{"compound": "F on O's site in a stack of amorphous HfO2 and amorphous SiO2 between TiN(001) electrodes with 1.7 more O per nm²", "system": "2.1 Å from the electrode's outer plane at interface 1 (with the amorphous HfO2), at a site bonded to 2 Hf + 1 Ti, 8.6×10¹³ per cm²", "method": "DFT-HSE06", "remark": "one site in one model; not checked against measurements", "formation energy at the electrode's Fermi level (against F2 molecules and O2 molecules) [eV]": 0.38}